DFT results

When Al8N2P4SbAs (Fmm2) (+1.5% uniaxial strain along [001]) is calculated with r2SCAN meta-GGA, the atomic volume is 18.6 Å³ per atom.
We ran r2SCAN meta-GGA on Ir$_{8}$MoNiTa$_{2}$ (P3m1) and found that its density of states within about 0.4 eV of the Fermi energy is 0.748 states/eV per atom.